{"compound": "ordered Hf0.75Ti0.25Se1.5Te0.5", "space_group": "P2/m", "system": "I_{Se} defect (next to 3 Hf), 1-in-24 replacement", "method": "optB88-vdW", "remark": "doubtful: it includes the strain energy of another functional's geometry", "substitutional energy [eV]": 0.25}
{"compound": "Zn2AlNO2", "space_group": "Cmc21", "system": "Ga substituting for Zn, 1 in 12", "method": "PBEsol", "substitutional energy [eV]": 0.46}
{"compound": "Sn1 Te2", "space_group": "P6_3mc", "system": "I_{Te} defect (site 1 of 2), 1-in-16 replacement", "method": "HSE06", "remark": "doubtful: it includes the strain energy of another functional's geometry", "substitutional energy [eV]": -0.69}
{"compound": "Cr1 H6 Sc2", "space_group": "Fm-3m", "system": "Mn_{Cr} defect, 1-in-4 replacement", "method": "PET-OMat-S (machine-learned potential)", "substitutional energy [eV]": -0.53}